SbIr₇ (Fm-3m) / PBEsol / calculated E_g 0.00 eV